Calculated properties

[rev-vdW-DF2] HCOO on Cp-precovered Rh(111) (1.3 Cp/nm²), 1.57 nm² cell: shortest bond from adsorbate O to surface Rh = 2.12 Å, longest O-C bond length within the adsorbate = 1.27 Å, C-H bond length within the adsorbate = 1.11 Å